Calculated properties

## Sr2FeCrO6 (space group P1)
r²SCAN+U results
total magnetic moment per atom: 0.00 Bohr magnetons per atom

## BaPd3H6 (space group P6/mmm)
r2SCAN results
V/N: 13.3 A^3/atom

## K2NaVOF5 (space group I4mm)
r2SCAN results
calculated Eg: 1.75 eV

## Na2La3O(BO3)3 (space group Cm)
HSE06 results
calculated minimum direct band gap: 5.12 eV

## ilmenite-type sodium manganese trichloride
r²SCAN+U+rVV10 fit to orders results
width of the magnon spectrum from mapping the energies of magnetic orders onto a spin model: 3 meV
Curie–Weiss temperature ΘCW from exchange parameters fitted to magnetic orderings: 13 K
magnon velocity from energy mapping: 0.2 km s⁻¹
measured: Curie-Weiss temperature = 1 K (trigonal)

## silver bismuth telluride (space group P2/m)
r²SCAN+rVV10 results
formation energy: -0.15 eV atom⁻¹

## LaBiFe2O6 (space group R-3)
r²SCAN+rVV10 results
V/N: 11.9 A^3/atom

## MnPO3F (space group P6_3mc)
r²SCAN+rVV10 results
V/N: 12.0 A^3/atom

## Cs2NaP (space group P6_3/mmc)
r²SCAN+rVV10 results
density: 3.56 g cm⁻³
cohesive energy Ec: 1.95 eV atom⁻¹

## Ce2ZrO6 (space group P-3m1)
r2SCAN results
B0: 207 GPa

## MnRu2P2 (space group I4/mmm)
the learned potential PET-OMATPES, at its own relaxed structure and not DFT's results
volume from machine-learning force field relaxation without DFT refinement: 14.46 A^3/atom
ML-potential formation energy at its own relaxed geometry: -0.584 eV atom⁻¹
ML-predicted energy above hull at the ML-relaxed geometry: 78 meV/atom

## NiCr2S4 (space group C2/m)
HSE06 results
calculated minimum direct band gap: 1.34 eV

## vanadium dioxide (space group P4/nmm)
r2SCAN results
formation energy: -2.50 eV atom⁻¹
measured: V2O4 (α, P21/c): formation enthalpy = -341.1 kcal/mol (298 K)

## thallium magnesium chloride (space group Pnma)
r²SCAN+rVV10 results
density: 4.62 g cm⁻³
signed distance to the hull of all other phases (positive above): 11 meV/atom
cohesive energy Ec: 3.46 eV atom⁻¹

## Pt7Pb (space group I4/mmm)
r2SCAN results
density: 20.16 g cm⁻³
signed distance to the hull of all other phases (positive above): 57 meV/atom
cohesive energy Ec: 5.34 eV atom⁻¹
D(EF): 1.07 per eV per atom

## wolframite InTaO4 (space group P2/c)
DD-r²SCANH with spin-orbit coupling results
energy by which the lowest direct gap exceeds the band gap with the DD-r2SCANH functional: 0.18 eV